According to LDA (charged gate), the CN–Si<sub>6</sub>–F sheet stretched by 1% and charged to 1.8×10¹³ e⁻/cm² has a Stark shift of the gap of -156 meV and a capacitance-equivalent thickness of 1.80 nm.